Simulation summary

crystal & system & functional & remark & C 1s core-level binding energy (CLBE, from the surface's pre-adsorption vacuum level, aligned to one measured peak) [eV] \\
\hline
dried non-crystalline SiO$_{2}$ with strained, surface-exposed Si and free OH at an areal density of 1.4 nm⁻² & C atom (in C4H8O; bonded to 3 H and C) of reacted butanal (inserted into a surface Si-O bond), adsorbed at an areal density of 0.69/nm² & PBEsol ΔSCF on r2SCAN+rVV10 geometries & its lab check passed, but had no case like this; one small patch, and a learned potential made the glass; the surface is metastable, as it has a lower form; other products may be lower & 290.24 \\